DFT results

[rev-vdW-DF2] CF3C(O)CC(O)O/Cu(111) adsorption system: minimum adsorbate–surface O–Cu distance = 2.00 Å, minimum adsorbate–surface C–Cu distance = 1.99 Å, longest intra-adsorbate O-C bond length = 1.37 Å, d_max(C-C) within the adsorbate = 1.54 Å, longest intra-adsorbate C-F bond length = 1.36 Å
[ωB97X-D3(BJ)] product complex of the gas-phase reaction Hf(N(CH3)2)4 + Si(OH)(NH2)3 → Hf(OSi(NH2)3)(N(CH3)2)3 + HN(CH3)2, singlet; second reactant: a molecular model of a silanol on nitride; surface modeled: silicon nitride: d(Hf–N) for the bond broken by the reaction = 2.48 Å, Mayer bond order of the reaction's scissile Hf–N bond = 0.27, d(H–O) for the bond broken by the reaction = 2.51 Å, Mayer bond order of the reaction's scissile H–O bond = 0.00, r(Hf–O) for the bond made in the reaction = 2.10 Å, Mayer bond order of the new Hf–O bond made by the reaction = 0.74
[DD-RSH-CAM] zinc-blende AlSb, Ni interstitial (remark: a lower state may be missing; spin-orbit coupling matters here, and is left out; less sure for a partly filled d or f shell; a charge may not be stable; this method missed its lab check): trap level E_t − E_v (+1/0) = 1.44 eV, trap depth E_c − E_t (+1/0) = 0.35 eV, trap level E_t − E_v (0/−1) = 1.64 eV, trap depth E_c − E_t (0/−1) = 0.15 eV
[rev-vdW-DF2] net deposition reaction Ni(CH2CHCH2)2 (g) + 2 SiH4 (g) -> NiSi2 (s) + 2 CH3CHCH2 (g) + 3 H2 (g) (remark: this method missed its lab check, putting depositions too far uphill): reaction energy (electronic) = -3.09 eV, free energy of reaction, ΔG_r, at 200 °C and a partial pressure of 1 bar for each gas = -4.19 eV, free energy of reaction, ΔG_r, at 300 °C and a partial pressure of 1 bar for each gas = -4.44 eV, free energy of reaction, ΔG_r, at 400 °C and a partial pressure of 1 bar for each gas = -4.69 eV
[r2SCAN ΔSCF on r2SCAN+rVV10 geometries] dried amorphous SiO2 surface with strained, exposed Si and a free OH density of 1.4 nm⁻², C atom (bonded to 3 H and N; one of 2 alike) of intact adsorbed 1,3-dimethylimidazol-2-ylidene, surface coverage 0.69 nm⁻² (remark: its lab check passed, but had no case like this; one small patch, and a learned potential made the glass; the surface is metastable, as it has a lower form): C 1s core ionization energy (relative to the vacuum level of the surface with no adsorbate, calibrated using one experimental peak) = 292.31 eV
[r2SCAN+rVV10] bilayer of MoSSe (Se-Mo-S from the bottom) on MoSSe (S-Mo-Se from the bottom) in AbA CbC stacking, site order: bottom to top, uppercase = anion (remark: not checked against measurements): E − E(AbA BaB) = 23.71 meV per unit cell, interlayer separation measured between the facing planes of atoms = 3.413 Å, interlayer shear frequency ω_S in the rigid-layer model = 11.7 cm-1, out-of-plane rigid-layer mode frequency = 29.1 cm-1
[r2SCAN meta-GGA] HfO2:Co (9.38 cat%) in the monoclinic P21/c phase with compensating V_O on 4.69% of sites, fully relaxed Hf29Co3O61 supercell, one special quasi-random structure (remark: not checked against measurements): average ion-clamped dielectric constant ε_∞ = 4.51
[transition-state theory on rev-vdW-DF2//r2SCAN+rVV10] Pt (111), bare, MoCl5 adsorbed on a full inhibitor layer of ethanol (bound by EtOH → C2H5O* + ½ H2; 4.2 per nm²), 1.67 nm² surface unit cell, gas-phase pressure of 10 Pa (remark: not checked against measurements; the reference layer relaxed to a lower form; with estimated vibrations): base-10 logarithm of the equilibrium fractional coverage of the intact adsorbate at 400 °C, without reactions = -8.8
[r2SCAN+rVV10//rev-vdW-DF2] CH3CH* + O* -> CH2CH* + OH* on Mo (321) (remark: not checked against measurements): ΔE_r (each adsorbed species calculated separately) = -0.08 eV
[r2SCAN meta-GGA] Co substituting for Ru at the metastable form of the coincidence interface of RuAl(110) with O-terminated α-quartz SiO2(0001), 1 solute per 1.26 nm², 10:6 surface unit cell match, twist angle 0°, SiO2 strain 1.1% and -1% (remark: this method missed its lab check; an idealized interface, with no sites tried inside the SiO2; the partner has distorted; the clean interface may be only metastable; the host has moments that may be an artifact; the interface was relaxed in a higher electronic state; the conductor would break within itself first; the fracture surfaces are metastable; the bare oxygen-rich face may have a lower form): ΔW_sep per solute atom (Rice-Wang), solute on the RuAl fracture surface, negative for embrittlement = 0.62 eV, change in Griffith work of interfacial separation due to the solute, per unit area, solute on the RuAl free surface after cleavage = 0.08 J m-2
[r2SCAN+rVV10] single Au adatom on 1L-MoS2, without surface reaction (remark: this method missed its lab check): energy released on adsorbing a free atom from vacuum (positive if exothermic) = 1.04 eV
[RPBE//rev-vdW-DF2] the reaction AlH2(acac)* → AlH(acac)* + H* on Al-terminated RuAl(100), acac: acetylacetonate (remark: this method puts whole depositions too far uphill): ΔE_r (each adsorbed species calculated separately) = 0.21 eV